Simulation summary

When P-site Sn (SnP) (site 4 of 5) in In4Al2NP5 (space group Pm) (on 1 of 10 sublattice sites) is calculated with HISS, the theoretical electronic gap between occupied and empty levels is 0.000 eV.

We ran DFT (r2SCAN) on Sc-site Sr (SrSc) (site 1 of 3) in Sc3GaAl4N8 (space group Cm) (on 1 of 6 sublattice sites) and found that its theoretical electronic gap between occupied and empty levels is 0.997 eV.

We ran r2SCAN50 on P-site Ge (GeP) in CaPS3 (space group P21/c) (on 1 of 8 sublattice sites) and found that its theoretical electronic gap between occupied and empty levels is 3.486 eV, its cell spin magnetic moment is 1 μ_B and its maximum spin magnetic moment on a single atom is 0.122 μ_B.

When Sb-site Sn (SnSb) (site 4 of 6) in In5Ga2AsSb6 (space group Cm) (4.17% Sn-doped) is calculated with DFT (LDA), the theoretical electronic gap between occupied and empty levels is 0.000 eV.

When CaV2O5 (space group Pmmn) is calculated with hybrid DFT (HSE06) (remark: not the ground state), the theoretical electronic gap between occupied and empty levels is 3.112 eV and the maximum spin magnetic moment on a single atom is 0.787 μ_B.

We ran HSE06+D3(BJ) on Sb-site Mo (MoSb) (site 1 of 3) in SbTe (space group P-3m1) (on 1 of 18 sublattice sites) and found that its theoretical electronic gap between occupied and empty levels is 0.051 eV, its cell spin magnetic moment is 3 μ_B and its maximum spin magnetic moment on a single atom is 2.359 μ_B.

We ran PBE0 on Nb substituting for Sb (site 2 of 2) in hexagonal GeSb4Te7 (space group P-3m1) (1 in 16) (remark: doubtful) and found that its theoretical electronic gap between occupied and empty levels is 0.811 eV.

We ran DFT-PBEsol on Br substituting for Se (site 2 of 3) in BaSe3 (space group P21212) (1 in 24) and found that its theoretical electronic gap between occupied and empty levels is 0.000 eV.

We ran DFT (LDA) on a neutral Al-on-In antisite (site 2 of 2) in In3AlSb4 (space group Amm2) (32-atom cell) and found that its theoretical electronic gap between occupied and empty levels is 0.039 eV.

When S-site As (AsS) (site 2 of 3) in Cd5S3Te2 (space group Cm) (on 1 of 9 sublattice sites) is calculated with hybrid DFT (HSE06), the theoretical electronic gap between occupied and empty levels is 0.000 eV.

When a neutral H interstitial in Ba2Sr7 (space group P-31m) (27-atom cell) is calculated with PBEsol+D3, the theoretical electronic gap between occupied and empty levels is 0.000 eV.

We ran hybrid DFT (HSE06) on In substituting for Cd in chalcopyrite CdSnAs2 (space group I-42d) (12.5% In) and found that its theoretical electronic gap between occupied and empty levels is 0.000 eV.

We ran DSH on a neutral missing Al atom (VAl) (site 1 of 2) in ZnAl2SnO6 (space group R3) (40-site supercell) and found that its theoretical electronic gap between occupied and empty levels is 2.717 eV, its cell spin magnetic moment is 3 μ_B and its maximum spin magnetic moment on a single atom is 0.686 μ_B.

When Si-site vanadium in wurtzite-derived BeSiN2 (on 1 of 8 sublattice sites) is calculated with DFT-PBEsol, the theoretical electronic gap between occupied and empty levels is 0.132 eV.

When a neutral missing Sb atom (VSb) (site 1 of 2) in Al4PAsSb2 (space group R3m) (32-site supercell) is calculated with DFT (LDA) (remark: doubtful: the moment doesn't fit the electron count, so bands are partly filled on this k-mesh), the theoretical electronic gap between occupied and empty levels is 0.000 eV.

We ran rVV10 on a neutral Se antisite on the Te site (SeTe) (site 3 of 3) in Sb2SeTe2 (space group P-1) (30-site supercell) and found that its theoretical electronic gap between occupied and empty levels is 0.038 eV.